Zr2Cd (space group I4/mmm), (103) surface | r²SCAN | work function 4.18 eV
NbNiIr(110) surface (space group Imm2, orthorhombic), non-spin-polarized | r²SCAN | work function 4.65 eV
LaPt$_2$B$_2$C(112) surface (space group I4/mmm, tetragonal) | r²SCAN | work function 3.73 eV